DFT results

* In6N4PAs in No. 156: PBEsol bulk modulus B0 95 GPa
* CaPdCu4 in No. 216: PET-OMAD-S (machine-learned potential) bulk modulus B0 110 GPa
* GaBiS2 in P2/c: PBEsol bulk modulus B0 73 GPa
* MgCo2P2 in No. 139: SevenNet-l3i5 (machine-learned potential) bulk modulus B0 154 GPa
* CsKZn2P2 in P-3m1: PET-OMat-S (machine-learned potential) bulk modulus B0 35 GPa
* CuGeAsTe in R3m: PBEsol bulk modulus B0 64 GPa
* MgTiCuZn in No. 216: PBEsol bulk modulus B0 103 GPa
* GaAl3P3Sb in No. 25: GFN1-xTB (tight binding) bulk modulus B0 72 GPa
* La2OSe2 in No. 72: PBEsol bulk modulus B0 76 GPa
* Hf2NiGa in No. 123: MACE-MPA-0 (machine-learned potential) bulk modulus B0 125 GPa
* Hf3Zn2Sn in P4/mmm: PET-OMat-S (machine-learned potential) bulk modulus B0 102 GPa
* Al3InO4Cl4 in Fmm2: HSE06+D3(BJ) bulk modulus B0 51 GPa